Relaxed structures from a DFT study of a free-standing (110) film of 10 cation layers cut from rock salt (Fm-3m) ZnO; 2×2 cell, with 3 HF taken up on each face per 51 Å² cell

They can include metastable forms, forms that only their symmetry keeps from distorting, and reference structures, such as a clean host or a free molecule. Many lattices were held, and may come from another functional. Learned potentials proposed many of the starting structures, and made any amorphous part.

A film (6 F, 6 H, 40 O and 40 Zn atoms), relaxed in r2SCAN+rVV10:
92
Lattice="6.0236 0 0 0 8.5187 0 0 0 31.6" pbc="T T F"
H 1.975 4.968 6.991
H 1.947 0.904 7.178
O 2.075 4.164 7.51
O 1.86 0.064 7.641
F 5.12 4.639 7.707
H 5.773 6.155 8.328
Zn 0.57 3.763 8.643
Zn 3.484 4.292 8.794
Zn 0.273 0.134 8.91
Zn 3.062 0.014 9.114
F 3.061 2.188 9.131
F 3.042 6.403 9.102
O 5.983 6.722 9.092
O 0.031 2.02 9.205
O 4.442 0.018 10.473
O 1.405 4.277 10.493
O 4.423 4.296 10.517
Zn 1.462 6.321 10.516
Zn 1.493 2.13 10.632
Zn 4.597 2.157 10.563
Zn 4.569 6.399 10.571
O 1.534 8.475 10.59
O 3.008 2.139 12.01
Zn 2.975 4.269 11.971
Zn 5.991 4.265 11.975
O 3 6.383 12.018
O 6.013 6.412 12.049
Zn 0.009 8.514 12.037
O 6.014 2.11 12.113
Zn 3.015 8.505 12.056
O 1.511 4.265 13.525
O 4.532 4.263 13.514
Zn 1.509 6.387 13.544
O 4.519 8.514 13.525
O 1.511 0.001 13.567
Zn 1.508 2.139 13.567
Zn 4.509 2.14 13.557
Zn 4.509 6.377 13.552
O 3.015 2.134 15.033
Zn 3.014 4.268 15.022
Zn 6.022 4.268 15.024
Zn 6.022 8.515 15.048
O 0.002 2.13 15.076
O 0.005 6.392 15.053
O 3.015 6.389 15.052
Zn 3.013 8.514 15.053
O 4.515 0.001 16.547
O 4.514 4.263 16.523
Zn 1.505 2.13 16.553
Zn 4.519 2.134 16.557
O 1.501 4.266 16.552
Zn 1.504 6.395 16.57
Zn 4.519 6.391 16.572
O 1.505 8.517 16.564
O 3.007 2.132 18.029
Zn 0.009 4.272 18.035
Zn 3.009 4.272 18.024
O 6.023 2.127 18.083
O 3.007 6.395 18.077
O 6.011 6.393 18.077
Zn 0.011 8.507 18.057
Zn 3.009 8.516 18.064
Zn 1.503 2.12 19.548
O 4.529 4.243 19.484
O 4.53 0.024 19.551
Zn 4.51 2.13 19.56
O 1.512 4.27 19.585
Zn 1.545 6.399 19.628
Zn 4.551 6.395 19.621
O 1.519 8.516 19.589
Zn 5.973 0.012 21.033
O 2.987 2.09 21.007
Zn 3.027 4.264 20.965
Zn 5.946 4.289 21.034
O 0.077 2.15 21.133
O 0.097 6.427 21.08
O 3.115 6.408 21.107
Zn 3.056 8.452 21.085
O 4.489 4.154 22.393
F 1.477 0.016 22.501
O 4.557 0.333 22.507
Zn 1.461 2.147 22.486
F 1.459 4.32 22.466
Zn 4.252 2.267 22.684
Zn 1.031 6.421 22.806
Zn 3.945 5.894 22.958
H 4.765 8.286 23.272
F 5.42 6.77 23.892
O 2.666 2.197 23.956
O 2.441 6.295 24.09
H 2.58 3.039 24.418
H 2.54 7.099 24.609

A film (6 F, 6 H, 40 O and 40 Zn atoms), relaxed in r2SCAN+rVV10:
92
Lattice="6.0236 0 0 0 8.5187 0 0 0 31.7" pbc="T T F"
H 1.036 4.964 7.023
H 1.052 0.913 7.219
O 0.938 4.163 7.547
O 1.141 0.07 7.678
F 3.917 4.645 7.751
H 3.263 6.161 8.368
Zn 2.443 3.766 8.682
Zn 5.556 4.295 8.835
Zn 2.731 0.139 8.943
F 5.993 6.407 9.141
O 3.052 6.729 9.131
Zn 5.969 0.017 9.156
O 2.981 2.021 9.242
F 5.973 2.191 9.175
O 4.595 0.021 10.518
O 1.606 4.281 10.528
Zn 4.437 2.157 10.606
O 4.611 4.298 10.555
Zn 1.551 6.326 10.556
Zn 4.467 6.403 10.61
O 1.479 8.479 10.628
Zn 1.519 2.132 10.671
Zn 0.037 4.269 12.007
Zn 3.044 4.265 12.01
Zn 3.004 0 12.078
O 0.005 2.142 12.054
O 0.013 6.385 12.051
O 3.023 6.414 12.089
Zn 6.022 8.509 12.097
O 3.021 2.113 12.152
O 1.501 0.001 13.607
Zn 1.504 2.14 13.615
Zn 4.527 2.142 13.6
O 1.502 4.264 13.563
O 4.504 4.263 13.552
Zn 1.503 6.386 13.578
Zn 4.528 6.376 13.583
O 4.517 8.516 13.565
Zn 3.013 0.002 15.088
O 3.013 2.129 15.114
O 6.022 2.131 15.087
Zn 3.013 4.257 15.061
Zn 6.021 4.262 15.062
O 3.008 6.389 15.096
O 6.022 6.386 15.072
Zn 6.022 8.515 15.093
O 1.507 0 16.602
Zn 1.504 2.124 16.615
Zn 4.515 2.13 16.612
O 1.506 4.254 16.591
O 4.519 4.259 16.561
Zn 1.508 6.388 16.587
Zn 4.519 6.384 16.591
O 4.517 8.515 16.586
Zn 0.008 0.008 18.092
Zn 3.006 0.004 18.104
O 3.003 2.123 18.119
O 6.006 2.124 18.118
Zn 0.009 4.249 18.074
Zn 3.008 4.244 18.067
O 0.012 6.39 18.063
O 3.018 6.385 18.124
O 4.516 4.274 19.521
O 1.511 4.252 19.627
Zn 1.507 6.399 19.591
Zn 4.527 6.386 19.589
O 1.515 8.515 19.626
O 4.507 8.489 19.588
Zn 1.552 2.117 19.672
Zn 4.529 2.121 19.659
Zn 3.024 4.287 21.026
O 0.007 6.377 21.029
Zn 5.965 0.004 21.051
Zn 3.052 0.053 21.148
O 0.093 2.088 21.116
O 3.104 2.104 21.146
Zn 5.943 4.194 21.052
O 2.921 6.426 21.218
O 4.466 4.36 22.424
F 1.469 4.194 22.493
Zn 1.496 6.372 22.53
F 1.463 8.505 22.539
O 4.519 8.204 22.554
Zn 4.719 6.249 22.702
Zn 1.037 2.09 22.844
Zn 3.938 2.616 22.995
H 4.806 0.235 23.306
F 5.427 1.769 23.931
O 0.276 6.313 23.985
O 2.437 2.227 24.134
H 0.356 5.471 24.446
H 2.529 1.439 24.677

A film (6 F, 6 H, 40 O and 40 Zn atoms), relaxed in r2SCAN+rVV10:
92
Lattice="6.0236 0 0 0 8.5187 0 0 0 31.8" pbc="T T F"
H 4.991 7.812 6.984
H 4.98 3.347 7.18
O 5.091 0.095 7.505
O 4.891 4.19 7.638
F 2.111 8.135 7.705
H 2.763 6.618 8.329
Zn 3.584 0.496 8.638
Zn 0.474 8.484 8.792
Zn 3.299 4.123 8.899
F 0.052 2.069 9.135
Zn 0.058 4.245 9.12
O 2.972 6.049 9.091
F 0.032 6.374 9.105
O 3.043 2.242 9.197
O 1.43 4.241 10.485
Zn 4.474 6.457 10.519
O 1.414 8.484 10.516
O 4.418 8.502 10.486
Zn 1.59 2.104 10.563
Zn 4.506 2.131 10.628
O 4.547 4.302 10.586
Zn 1.559 6.379 10.572
Zn 2.982 0 11.974
O 6.019 2.122 12.014
Zn 3.019 4.267 12.033
O 6.012 6.4 12.016
Zn 5.988 8.513 11.969
O 3.003 2.151 12.107
Zn 0.002 4.276 12.058
O 3.002 6.371 12.05
O 1.521 0.003 13.522
O 4.523 0.002 13.519
O 1.508 4.27 13.532
Zn 4.521 6.402 13.544
Zn 1.498 2.124 13.556
Zn 4.52 2.127 13.566
O 4.524 4.266 13.557
Zn 1.497 6.41 13.552
Zn 3.013 0.008 15.029
Zn 6.022 0.003 15.028
O 0.006 2.133 15.047
Zn 3.013 4.271 15.042
Zn 6.021 4.275 15.05
O 0.005 6.401 15.046
O 3.011 2.137 15.061
O 3.013 6.398 15.058
O 1.5 0.006 16.548
O 4.514 0.01 16.546
O 4.516 4.269 16.538
Zn 1.507 2.134 16.553
Zn 4.515 2.138 16.559
O 1.5 4.272 16.556
Zn 1.506 6.407 16.569
Zn 4.515 6.404 16.567
O 3.004 2.14 18.044
Zn 0.004 4.282 18.046
Zn 3.008 4.279 18.037
Zn 0.007 8.514 18.049
Zn 3.007 0.006 18.054
O 6.018 2.137 18.071
O 3.007 6.403 18.091
O 6.009 6.399 18.063
Zn 1.505 2.123 19.542
O 4.521 4.26 19.494
O 4.525 0.026 19.551
Zn 4.511 2.14 19.572
O 1.512 4.287 19.593
Zn 1.523 6.408 19.621
Zn 4.534 6.404 19.622
O 1.515 8.513 19.575
Zn 5.974 0.017 21.031
O 2.983 2.089 21.012
Zn 3.012 4.269 20.988
Zn 5.937 4.287 21.038
O 0.088 2.15 21.099
O 0.071 6.435 21.07
Zn 3.065 8.477 21.081
O 3.089 6.428 21.158
O 4.472 4.138 22.39
F 1.503 0.012 22.486
O 4.578 0.356 22.52
Zn 1.437 2.142 22.48
F 1.435 4.339 22.47
Zn 4.217 2.267 22.716
Zn 1.129 6.446 22.781
Zn 4.102 5.966 22.882
H 4.804 8.314 23.291
O 5.543 6.787 23.881
O 2.615 2.241 23.964
F 2.567 6.28 24.045
H 2.533 3.115 24.363
H 5.571 6.57 24.816
